First-principles data

| Formula | Method | Remark | Adatom adsorption energy, E_ads = E(slab+atom) − E(slab) − E(atom) [eV] |
|---|---|---|---|
| a single Mn adatom on monolayer h-BN | HSE06+D3(BJ)//r2SCAN+rVV10 | the same calculation in r2SCAN+rVV10 missed its lab check on metal adatoms | -0.315 |